First-principles data

C₇H₅NTe₅ [P1̄, #2] was studied in HSE06+D3(BJ) (remark: doubtful: it includes the strain energy of another functional's geometry), where its formation enthalpy equals 0.40 eV/atom.

Within HSE06 hybrid DFT, Sr₂TiSnO₆ [Pmm2, #25] is found to have a formation enthalpy of -2.75 eV/atom.

SrCuSn₂Ge [I4mm, #107] was studied in PET-OMat-S (machine-learned potential), where its formation enthalpy equals -0.33 eV/atom.

Within r2SCAN-L, MoWZr₂S₈ [P3m1, #156] (remark: doubtful: it includes the strain energy of another functional's geometry) is found to have a formation enthalpy of -1.15 eV/atom.

VCu [P4/mmm, #123] was studied in DFT (PBEsol), where its formation enthalpy equals 0.11 eV/atom.

Within r2SCAN+rVV10, Ga₃AsSeS₂ [Cm, #8] is found to have a formation enthalpy of -0.14 eV/atom.

Within DFT (PBEsol), Ni₅MgAs [P4/mmm, #123] is found to have a formation enthalpy of -0.17 eV/atom.

LuTaN2 [P63/mmc] was studied in DFT (PBEsol), where its formation enthalpy equals -1.71 eV/atom.

Within mBEEF, SbBSe [R3̄m, #166] (remark: doubtful: it includes the strain energy of another functional's geometry) is found to have a formation enthalpy of 0.55 eV/atom.

CoPt3 [I4/mmm] was studied in PET-OMat-S (machine-learned potential), where its formation enthalpy equals -0.05 eV/atom.

Li₃Sn [Fm3̄m, #225] was studied in HSE06 hybrid DFT (remark: doubtful: it includes the strain energy of another functional's geometry), where its formation enthalpy equals -0.40 eV/atom.

Within SevenNet-l3i5 (machine-learned potential), SrNiPdSi [R3m, #160] is found to have a formation enthalpy of -0.59 eV/atom.

AgCd₂AlS₄ [Ama2, #40] was studied in r2SCAN meta-GGA, where its formation enthalpy equals -0.79 eV/atom.

Ba₆As₃P [Cm, #8] was studied in DFT-LDA (remark: doubtful: it includes the strain energy of another functional's geometry), where its formation enthalpy equals -1.16 eV/atom.

Within DFT-LDA, TaTi₃Bi₂P₂ [P3m1, #156] is found to have a formation enthalpy of -0.74 eV/atom.

VSiSe [P4/nmm, #129] was studied in mBEEF (remark: doubtful: it includes the strain energy of another functional's geometry), where its formation enthalpy equals -0.40 eV/atom.

IrNi5Cu4 [P4/mmm] was studied in SOGGA, where its formation enthalpy equals 0.05 eV/atom.

TaPt3 [Pm-3m] was studied in RPA@r2SCAN, where its formation enthalpy equals -0.57 eV/atom.

Cd₂BiPO₆ [Cmc2₁, #36] was studied in MACE-MPA-0 (machine-learned potential), where its formation enthalpy equals -1.78 eV/atom.

AgAuIn₄ [Amm2, #38] was studied in r2SCAN meta-GGA, where its formation enthalpy equals -0.08 eV/atom.

Sn₃Si₁₃ [R3m, #160] was studied in r2SCAN meta-GGA, where its formation enthalpy equals 0.12 eV/atom.

Ba2SrSn3O9 [Cmmm] was studied in DFT-LDA (remark: doubtful: it includes the strain energy of another functional's geometry), where its formation enthalpy equals -2.57 eV/atom.

Within r2SCAN meta-GGA, V₃Cr₃Ge₂ [Pmm2, #25] is found to have a formation enthalpy of -0.20 eV/atom.

VW₃S₄Te₄ [Pm, #6] was studied in PET-OMat-S (machine-learned potential) (remark: doubtful: it includes the strain energy of another functional's geometry), where its formation enthalpy equals -0.45 eV/atom.